DFT results

Task: estimate the v2-sregTM result for PbGe8C [R3m] (remark: doubtful: the k-mesh, or the interpolation on it, may be too coarse).
Answer: density of states within about 0.2 eV of the Fermi level 0.093 states/eV per atom

Q: What does vdW-DF-C09 give for RuNi$_4$ [Immm, No. 71] (remark: doubtful: the average over energy may be far from the value at the Fermi level itself, and can even change the other way)?
A: The density of states within about 0.2 eV of the Fermi level is 1.613 states/eV per atom.

Task: estimate the PBEsol result for Ba$_3$Ge$_4$ [Immm, No. 71] (under 3 GPa).
Answer: density of states within about 0.2 eV of the Fermi level 0.530 states/eV per atom

Q: What does r2SCAN give for Ta$_2$MnRu$_3$ [P4/mmm, No. 123]?
A: The density of states within about 0.2 eV of the Fermi level is 0.373 states/eV per atom, the spin polarisation near the Fermi level is 14.53 % and the largest spin moment on one atom is 3.973 μB.

Q: What does PBEsol give for ordered Zr$_{0.5}$Ti$_{0.5}$Ir$_3$ [Fm$\bar{3}$m, No. 225] (+1.6% strain along [001], no Poisson relaxation)?
A: The density of states within about 0.2 eV of the Fermi level is 0.738 states/eV per atom, the energy relative to the unstrained cell is 4.933 meV/atom and the uniaxial stress, positive in tension is 6.892 GPa.

Q: What does MVS give for Ti$_2$VNi$_3$ [R$\bar{3}$m, No. 166] (in the Zr$_2$VNi$_3$ lattice)?
A: The density of states within about 0.2 eV of the Fermi level is 1.374 states/eV per atom.

Task: estimate the r2SCAN result for LaCoZn [P-62m].
Answer: density of states within about 0.2 eV of the Fermi level 0.663 states/eV per atom

Q: What does HSE06 give for WZr$_2$Se$_3$Te$_3$ [Cm, No. 8] (under 4 GPa)?
A: The density of states within about 0.2 eV of the Fermi level is 0.351 states/eV per atom.

Q: What does HSE06 give for ZrFeCo4 [F-43m]?
A: The density of states within about 0.2 eV of the Fermi level is 0.337 states/eV per atom, the spin polarisation near the Fermi level is 6.28 % and the largest spin moment on one atom is 3.289 μB.

Task: estimate the r2SCAN result for WIr$_5$Pd$_2$ [Fmmm, No. 69] (in the WPt$_5$Pd$_2$ lattice).
Answer: density of states within about 0.2 eV of the Fermi level 0.894 states/eV per atom

Q: What does AM05+SOC give for TiIr$_2$Ga [Fm$\bar{3}$m, No. 225]?
A: The density of states within about 0.2 eV of the Fermi level is 1.148 states/eV per atom.

Q: What does PBEsol give for CuNiCl3I [P1] (remark: not the ground state)?
A: The density of states within about 0.2 eV of the Fermi level is 0.587 states/eV per atom, the spin polarisation near the Fermi level is -42.59 % and the largest spin moment on one atom is 1.426 μB.

Q: What does r²SCAN+rVV10 give for ReCl$_6$ [P$\bar{3}$1m, No. 162]?
A: The density of states within about 0.2 eV of the Fermi level is 0.488 states/eV per atom, the spin polarisation near the Fermi level is 99.74 % and the largest spin moment on one atom is 0.933 μB.

Q: What does LDA give for ZrNi2Zn3 [P6/mmm] (remark: doubtful: the average over energy may be far from the value at the Fermi level itself, and can even change the other way)?
A: The density of states within about 0.2 eV of the Fermi level is 0.698 states/eV per atom.

Q: What does r2SCAN give for Sr2Pt3Sb4 [P-4m2]?
A: The density of states within about 0.2 eV of the Fermi level is 0.398 states/eV per atom.

Task: estimate the vdW-DF2 result for Zr4RuAlC2 [P-6m2] (at 12 GPa).
Answer: density of states within about 0.2 eV of the Fermi level 0.598 states/eV per atom